DFT results

## wurtzite-type Al0.67Sc0.33N with gallium substituted on 16.7% of the cation sites, (0001) film, biaxial strain ε = -2%, one quasi-random cation arrangement in an Al24Sc16Ga8N48 cell
r2SCAN results
remark: not checked against measurements
static permittivity perpendicular to c (at fixed strain): 9.55
static permittivity along c (at fixed strain): 11.77

## GaN (wurtzite), Zn content 16.7% and Ge content 16.7% of cation sites, 0 GPa, Ga32Zn8Ge8N48 quasirandom supercell, single configuration
r2SCAN results
remark: not checked against measurements
static permittivity perpendicular to c (at fixed strain): 10.23
static permittivity along c (at fixed strain): 11.21